DFT results

## NbHfS4 (space group P-3m1), bismuth replacing sulfur (BiS) (next to 3 Nb), Bi doping level: 25%
AM05 results
density of states within about 0.4 eV of the Fermi level: 0.416 states/eV per atom

## Cr2VSe2Te4 (space group C2/m), nanosheet, thickness of 2 layers
rVV10 results
mean distance to the nearest neighbour: 2.596 Å
height between the outermost atoms: 9.991 Å
mean spacing of the layers: 6.404 Å

## Cu3Al2, (001) film, about 10 Å thick ({103} on the underlying tetragonal axes), with Sn for the outermost Al
GGA-PBE results
remark: doubtful
density of states within about 0.2 eV of the Fermi level: 0.294 states/eV per atom

## MoNb2Si6 (space group C222), neutral vacancy on the niobium sublattice (VNb), 36-atom cell, chemical potentials of the pure elements
GGA-PBEsol results
formation energy: 3.69 eV

## skippenite (Bi2Se2Te) (space group R-3m), sheet, 3 layers
PBE+D3(BJ) results
electron affinity: 4.82 eV

## CsCuO (space group Cmcm), (100) surface, 11.8 Å film
GGA-PBEsol results
surface energy: 0.22 J/m2

## aluminum nitride (space group F-43m), (110) surface, 9.3 Å thick film
PBE+D3 results
remark: doubtful: it includes the strain energy of another functional's geometry
surface energy: 2.61 J/m2

## zinc silicon nitride (space group P3m1)
PET-MAD-S 1.6 (machine-learned potential) results
elastic constant C44: 83.00 GPa

## InGa2PAs2 (space group I-4m2), (100) surface, 6.1 Å thick film
PBE+D3(BJ) results
electron affinity: 4.73 eV

## AlGaInP3 (space group Imm2), (010) surface, 8.0 Å thick film
HSE06@PBE results
calculated band gap: 1.98 eV

## Bi2S2BrCl (space group Pmn21)
HSE results
remark: doubtful: it includes the strain energy of another functional's geometry
energy of mixing from BiSBr and BiSCl in the Pnma structure: 2.042 meV/atom

## Al6P2As3Sb (space group Cm), (010) surface, 12.1 Å thick film
SCAN results
calculated band gap: 1.70 eV

## BiCuOTe (space group P4/nmm), (100) surface, 8.0 Å thick film
r²SCAN results
ionization energy: 3.86 eV

## Nb2LiNaO6 (space group R3)
HSE06@PBE results
calculated band gap: 5.13 eV

## ordered GeS0.75Se1.25 (space group C2), (100) surface, 5.1 Å thick film
PET-OMat-S (machine-learned potential) results
surface energy: 0.11 J/m2

## B20 osmium monosilicide, (001) surface, 12.0 Å thick film
PET-MAD-S 1.6 (machine-learned potential) results
surface energy: 3.14 J/m2

## Sn8CuAu (space group C222), (100) surface, 12.9 Å thick film
GGA-PBEsol results
mean distance to the nearest neighbour: 2.700 Å
distance between the film's outermost nuclei: 11.96 Å
shortest distance between two atoms: 2.620 Å

## Cu3Pd (space group P4/mmm), -2% biaxial strain in the (001) plane
r2SCAN+rVV10 results
density of states within about 0.4 eV of the Fermi level: 0.307 states/eV per atom

## Al2Ga2InAs5 (space group R3m), (11-20) surface, 4.1 Å thick film
GGA-PBE results
surface energy: 0.45 J/m2

## tantalum diselenide (space group C2/m)
PBE+D3(BJ) results
lattice constant a: 13.47 Å
lattice constant b: 3.428 Å
lattice constant c: 8.625 Å
density: 8.982 g/cm³
mean distance to the nearest neighbour: 2.556 Å
β of the conventional cell: 109.3 °
measured: TaSe2 (α): density 8.6 g/cm³

## NaCl-type aluminum arsenide, (001) surface, 13.1 Å thick film
SCAN results
remark: doubtful: it includes the strain energy of another functional's geometry
surface energy: 0.47 J/m2

## Ru3AlSc4 (space group Im-3m)
GGA-PBEsol results
longitudinal speed of sound in a polycrystal: 5.837 km/s
transverse speed of sound in a polycrystal: 3.083 km/s
elastic Debye temperature: 402.9 K

## SnPbSe2 (space group P1), neutral selenium-on-lead antisite (SePb) (site 3 of 3), 24-atom cell, chemical potentials of the pure elements
GGA-PBE results
remark: doubtful: it includes the strain energy of another functional's geometry
formation energy: 2.11 eV

## Ge2BiSbSe5 (space group Cm)
DFT-LDA results
remark: doubtful: it includes the strain energy of another functional's geometry
formation energy: -0.23 eV/atom